Computed values

DFT (r2SCAN) run on Al1 Hf3 N1 (space group Cmcm), Co as a dilute alloying solute (remark: it replaces Al; with a chemical potential of -1.05 eV for the replaced atom) finished: enthalpy of dissolution of the solute from its elemental form = -0.19 eV
DFT (r2SCAN) run on Sc3In (space group Pm-3m), dilute Si solute (remark: it replaces In; with a chemical potential of -1.46 eV for the replaced atom) finished: enthalpy of dissolution of the solute from its elemental form = -1.38 eV